First-principles data

Within B3LYP-D4/C-PCM with 12 explicit outer waters, [Zn(C<sub>4</sub>H<sub>4</sub>O<sub>5</sub>)(H<sub>2</sub>O)<sub>5</sub>] dissolved in water (octahedral, singlet, ligand bound by 1 carboxyl O, protonated at alcohol O; ligand, in any protonation state: L-malate) is found to have an average Zn–O bond distance for coordinated carboxy groups of 2.083 Å, a Zn–water bond distance (avg.) of 2.149 Å, a total number of HBs donated to the outer solvating waters of 7 and a n<sub>HB</sub> accepted from outer-shell waters of 9.